Computed values

- hydroxylated m-ZrO2(-111) with 4.5 bridging OH/nm², reaction O-H* + RuO4 → O-RuO3(OH)*, in-plane cell area 1.33 nm², pressure of the gas 10 Pa: transition-state theory on rev-vdW-DF2//r2SCAN+rVV10 (remark: this method missed its lab check on sticking probabilities; other bonds change too) log10 of the reverse rate constant in s⁻¹ at 250 °C 6.3
- amorphous Al2O3 with 7.2 OH per nm², Cl atom (bonded to In; Cl-In 2.45 Å) of intact adsorbed InCl3, coverage 0.90 per nm²: HSE06 ΔSCF on r2SCAN+rVV10 geometries (remark: not checked against measurements; one small patch, and a learned potential made the glass; the surface is metastable, as it has a lower form; a bond of the surface opens) Cl 2p3/2 XPS chemical shift referenced to the Cl atom bonded to In in the free InCl3 molecule -2.62 eV
- gas-phase dissociative ionization e⁻ + OsMe2 → OsMe⁺ + CH3 + 2 e⁻: B2GP-PLYP-D3(BJ)//ωB97X-D3(BJ) (remark: not checked against measurements) 0 K thermochemical threshold energy 10.53 eV
- GeAsSe in Pnna, B on Se's site: r2SCAN+rVV10 with HSE06 band edges (remark: a charge may not be stable) (−1/−2) CTL above the VBM 1.98 eV, (−1/−2) CTL below the CBM 0.29 eV, (−2/−3) CTL above the VBM 2.21 eV, (−2/−3) CTL below the CBM 0.05 eV